First-principles data

Within DFT (PBEsol), α-O5V2 (+1% biaxial strain in the (001) plane, other dimensions held) is found to have a static k value of 18.9. In experiments on unstrained O5V2 (Pmmn), the static permittivity is 13.84. InGa2Al2As5 [Cm] was studied in DFT (PBEsol) (remark: doubtful), where its static k value equals 14.4. Within DFT (PBEsol), Ag2C3CuN3S3 [Cm] (+1.2% biaxial strain in the (001) plane) is found to have a static k value of 5.9. FH4P [P-43m] was studied in r2SCAN meta-GGA (remark: doubtful: two programs disagree under PBEsol), where its static k value equals 39.3.